{"compound": "low quartz (silicon(IV) oxide)", "system": "cadmium replacing silicon, +1 charge state, S = 3/2, symmetry close to C1", "method": "DD-PBE0 on HSE06 geometries", "remark": "a lower, rearranged state exists", "net spin on all the Cd atoms [electrons]": 0.00, "net spin on all the O atoms [electrons]": 3.01, "net spin on all the Si atoms [electrons]": -0.01}